DFT results

Calculations on the NbRb$_2$Cl$_6$ (111) surface (Fm-3m, no. 225) (slab thickness = 17.2 Å) with r2SCAN yield a density of states N(E) averaged over approximately E$_F$ ± 0.2 eV of 1.238 states/eV per atom. With SG4, we obtain for the (100) surface of SrMg2PtGe (I4mm) (8.8 Å film) a density of states N(E) averaged over approximately E$_F$ ± 0.2 eV of 0.548 states/eV per atom. Calculations on a thin film exposing the (110) face of Al$_2$MnCr (thickness ≈ 10 Å) with PBEsol yield a density of states N(E) averaged over approximately E$_F$ ± 0.2 eV of 0.672 states/eV per atom. Calculations on the Rh$_2$CaGeP (100) surface (I4mm, no. 107) (slab thickness = 6.0 Å) with r2SCAN+D3(BJ) (remark: doubtful) yield a density of states N(E) averaged over approximately E$_F$ ± 0.2 eV of 0.473 states/eV per atom.